DFT results

r²SCAN+rVV10 run on rhombohedral GaIrCaSr [R3m, No. 160] finished: mean interband ε″ (800–2500 nm) = 28
r²SCAN run on Hf4ON [I41md] finished: mean interband ε″ (800–2500 nm) = 23
r²SCAN+rVV10 run on tetragonal CrLaC [P4/nmm, No. 129] finished: mean interband ε″ (800–2500 nm) = 22
r²SCAN run on tetragonal Ga2Ti [I4_1/amd, No. 141] finished: mean interband ε″ (800–2500 nm) = 37
r²SCAN run on orthorhombic Rh2RuSc3Si3 [Amm2, No. 38] finished: mean interband ε″ (800–2500 nm) = 20
r²SCAN run on tetragonal Ga4Pt4Pd5 [I4/m, No. 87] finished: mean interband ε″ (800–2500 nm) = 37
r²SCAN run on tetragonal MgSr2 [I4/mmm, No. 139] finished: mean interband ε″ (800–2500 nm) = 22
r²SCAN run on monoclinic Zn2Ba3Si2 [C2/m, No. 12] finished: mean interband ε″ (800–2500 nm) = 17